TASK predicts that interstitial C near the interface of SiO2 on 4H-SiC(11-20) (0.7 Å into the amorphous SiO2 from interface 2, bonded to 1 C + 1 O at charge +2, bonded to 1 O + 2 Si at charge -2) (remark: one site in one model; a metastable level in HSE06; includes a wider rearrangement of the stack; the same calculation in HSE06 missed its lab check) has an E_t − E_v (+2/+1), 4H-SiC of 1.33 eV and an E_t − E_v (+1/0), 4H-SiC of 0.12 eV. HISS gives a Si vacancy near the interface of Al2O3 on 4H-SiC(0001) (4.0 Å into the 4H-SiC from interface 2, the C face, (000-1), of 4H-SiC against Al2O3, at a site bonded to 4 C) (remark: one site in one model; a metastable level in HSE06; the defect moves or rebonds away from this site; includes a wider rearrangement of the stack; involves a charge that breaks a bond of the interface's own; not converged with the cell's size; the same calculation in HSE06 missed its lab check) an E_t − E_v (+1/-3), 4H-SiC of 1.72 eV.